{"formula": "subsurface interstitial F under the Al-terminated γ-TiAl(110) surface", "case": "indices of the four-atom cell, the most weakly bound atom of an adsorbed layer of 10.2 F atoms/nm² (7 per cell), with the others left on the surface, most stable site up to 2.15 Å deep", "xc": "r²SCAN+rVV10 on rescaled rev-vdW-DF2 geometries", "remark": "the same calculation in rev-vdW-DF2 missed its lab check on pure metals; the slab may have a lower magnetic state; metastable, as a structure with another adatom moved lies lower", "energy relative to adsorbed F [eV]": 2.40}
{"formula": "subsurface interstitial F under the Si-terminated NiSi2(111) surface", "case": "the most weakly bound atom of an adsorbed layer of 9.8 F atoms/nm² (5 per cell), with the others left on the surface, most stable site up to 2.58 Å deep", "xc": "RPBE on rescaled rev-vdW-DF2 geometries", "remark": "the same calculation in rev-vdW-DF2 missed its lab check on pure metals; reference state: metastable, as a structure with another adatom moved lies lower", "energy relative to adsorbed F [eV]": 2.29}
{"formula": "subsurface interstitial F under the Si-terminated IrSi(011) surface", "case": "axes b < a < c, the most weakly bound atom of an adsorbed layer of 5.1 F atoms/nm² (4 per cell), with the others left on the surface, most stable site up to 2.15 Å deep", "xc": "BEEF-vdW on rescaled rev-vdW-DF2 geometries", "remark": "the same calculation in rev-vdW-DF2 missed its lab check on pure metals; a host atom moved far off its site", "energy relative to adsorbed F [eV]": 3.85}
{"formula": "fluorine interstitial in the subsurface region of ZrSi₂(021) (Si-terminated)", "case": "axes c < a < b, the most weakly bound atom of an adsorbed layer of 4.9 F atoms/nm² (3 per cell), with the others left on the surface, most stable site up to 2.58 Å deep", "xc": "RPBE on rescaled rev-vdW-DF2 geometries", "remark": "the same calculation in rev-vdW-DF2 missed its lab check on pure metals; metastable, as a structure with another adatom moved lies lower", "energy relative to adsorbed F [eV]": 3.01}
{"formula": "fluorine interstitial in the subsurface region of Mo₃Si(110) (Si-terminated)", "case": "the most weakly bound atom of an adsorbed layer of 10.3 F atoms/nm² (7 per cell), with the others left on the surface, most stable site 2.15 to 4.3 Å deep", "xc": "BEEF-vdW on rescaled rev-vdW-DF2 geometries", "remark": "the same calculation in rev-vdW-DF2 missed its lab check on pure metals; reference state: metastable, as a structure with another adatom moved lies lower", "energy relative to adsorbed F [eV]": 4.70}
{"formula": "subsurface F interstitial in IrAl(110) (Al/Ir termination)", "case": "the most weakly bound atom of an adsorbed layer of 5.9 F atoms/nm² (3 per cell), with the others left on the surface, most stable site 2.15 to 4.3 Å deep", "xc": "RPBE on rescaled rev-vdW-DF2 geometries", "remark": "the same calculation in rev-vdW-DF2 missed its lab check on pure metals; a whole plane shifted sideways, so it may depend on the slab's size; metastable, as a structure with a displaced host atom lies over 1 eV lower", "energy relative to adsorbed F [eV]": 5.38}
{"formula": "fluorine interstitial in the subsurface region of RuAl(100) (Al-terminated)", "case": "the most weakly bound atom of an adsorbed layer of 9.8 F atoms/nm² (7 per cell), with the others left on the surface, most stable site 2.15 to 4.3 Å deep", "xc": "rev-vdW-DF2", "remark": "this method missed its lab check on pure metals", "energy relative to adsorbed F [eV]": 4.98}